Simulation summary

| formula | space group | case | method | remark | surface energy σ [J/m²] |
|---|---|---|---|---|---|
| SnAg5 | C2/m | (100)-oriented surface, 9.5 Å film | DFT-HSE06 | doubtful: it includes the strain energy of another functional's geometry | 0.68 |
| Ru3Cu2O8 | C2/m | (100)-oriented surface, 4.7 Å film | DFT (LDA) | doubtful: it includes the strain energy of another functional's geometry | 0.59 |